Computed values

Formula, Symmetry, Functional, Result
cubic Sr2NiWO6, "Fm-3m, cubic", r²SCAN+U, gap slope with pressure -11.7 meV/GPa; calculated gap slope with log volume 1.83 eV; log moment slope with log volume -0.02; hydrostatic bulk modulus 156 GPa
PaVCo2H6, "R-3m, rhombohedral", r2SCAN, wavelength (dip in reflectance) 480 nm; reflectance (dip in reflectance) 43 %
C5H9NO4, "Ibam, orthorhombic", r²SCAN+rVV10, electron effective mass 7.90 m_e
CsCdMnCl6, "C2, monoclinic", r²SCAN+U+rVV10, hole mass (at 3° from a) 5.1 m_e; hole mass (along b) 31 m_e; hole mass (at 3° from the normal to the ab plane) 42 m_e
Mn5S6, P-31c, r2SCAN, states at the Fermi level per eV per atom of its element (Mn 3d) 0.25; states at the Fermi level per eV per atom of its element (S 3p) 0.30
Li6CoF8, "Fm-3m, cubic", r²SCAN+U, volume 9.1 Å³/atom
CrFe12Ge3, "Pm-3m, cubic", r2SCAN, plasma frequency 4.19 eV; rms Fermi velocity 3.14 ×10⁵ m/s; resistivity times mean free path 10.7 ×10⁻¹⁶ Ω m²; spin polarisation of current 52 %
RbCaCrO4, "P2_1/m, monoclinic", r²SCAN+U, nearest neighbours (Cr–O) 1.69 Å; nearest neighbours (Ca–O) 2.35 Å; nearest neighbours (Rb–O) 2.82 Å
CsBi4F13, I-4, r2SCAN, calculated least direct gap 5.78 eV; calculated band gap with spin-orbit coupling 4.87 eV
Ca3Pd4Sn7, C2/m, r2SCAN, formation energy -0.62 eV/atom
WIr2Zn2, "Cmmm, orthorhombic", r2SCAN, plasma frequency 6.05 eV; rms Fermi velocity 7.34 ×10⁵ m/s; resistivity times mean free path 10.3 ×10⁻¹⁶ Ω m²; lowest plasma frequency 5.13 eV; highest plasma frequency 6.50 eV; resistivity times mean free path along best axis 8.77 ×10⁻¹⁶ Ω m²
FeO3, "C2/m, monoclinic", HSE06, sizes of the largest moments within atomic spheres (Fe) 3.15 μB; sizes of the largest moments within atomic spheres (O) 0.55 μB
CrSnTe4, "Imma, orthorhombic", HSE06, calculated band gap 0.00 eV
Ba2N2I, C2/c, r²SCAN+rVV10, nearest neighbours (N–N) 1.29 Å; nearest neighbours (Ba–N) 2.56 Å; nearest neighbours (Ba–I) 3.57 Å
RbKSnSe2S, "P-1, triclinic", r²SCAN+rVV10, electron effective mass 0.45 m_e
SrLa5F17, "P1, triclinic", r2SCAN, hole mass (at 2° from c) 1.9 m_e; hole mass (at 12° from b) 14 m_e; hole mass (at 12° from the normal to the bc plane) 19 m_e
ScIn3S6, "P2_1/m, monoclinic", HSE06, calculated band gap 2.06 eV
Tl3Y3SnS8, R-3m, r²SCAN+rVV10, electron mass (in the ab plane) 0.30 m_e; electron mass (along c) 15 m_e
Y2PtAl6Si4, "R-3m, rhombohedral", r2SCAN, interband ε2 (3 eV) 17; interband ε2 (5 eV) 12
Ba3CoTa2O9, P-3m1, r²SCAN+U, bulk over shear modulus 1.91; longitudinal sound speed 5.72 km/s; transverse sound speed 3.18 km/s; mean sound speed 3.54 km/s; Debye temperature 440 K; minimum lattice thermal conductivity 1.2 W/(m K)
Ba2AgGa4Sn3, "P-4m2, tetragonal", r2SCAN, wavelength (dip in reflectance) 620 nm; reflectance (dip in reflectance) 54 %
Y7Co6Sn23, "P-3m1, trigonal", r2SCAN, states at the Fermi level 0.26 per eV per atom
TeSe, Cmcm, r²SCAN+rVV10, nearest neighbours (Te–Se) 2.91 Å
Zr2PdAu3, P4mm, r2SCAN, volume 18.3 Å³/atom
SrCu3O4, Pm-3n, r2SCAN, distance to the next valence band of its spin 0.08 eV
Ni2SbTe3, C2/m, r2SCAN, mean Bader basin volume (Ni) 13.0 Å³; mean Bader basin volume (Sb) 26.4 Å³; mean Bader basin volume (Te) 28.3 Å³
Ba6CuAg2, "P2_1/c, monoclinic", r2SCAN, mean Bader basin volume (Ba) 44.3 Å³; mean Bader basin volume (Cu) 39.8 Å³; mean Bader basin volume (Ag) 53.5 Å³
Rb4MnBr7, "C2/m, monoclinic", HSE06, sizes of the largest moments within atomic spheres (Mn) 3.98 μB
InSe2O5F, C2221, r2SCAN, formation energy -1.28 eV/atom
Cs2TlMn2Cl7, I4/mmm, r²SCAN+U+rVV10, electron mass (in the ab plane) 3.2 m_e; electron mass (along c) 22 m_e
Sr2CuO3, "Immm, orthorhombic", r2SCAN, distance to the next valence band of its spin 0.95 eV
Ba2CaBi2, "Cmc2_1, orthorhombic", r²SCAN+rVV10, "electrons per atom (filled shells, Ba 5p) 6.0; band centre from the valence band top (filled shells, Ba 5p) -13.53 eV; electrons per atom (filled shells, Bi 6s) 1.8; band centre from the valence band top (filled shells, Bi 6s) -9.45 eV; electrons per atom (filled shells, Bi 6p) 4.9; band centre from the valence band top (filled shells, Bi 6p) -0.89 eV"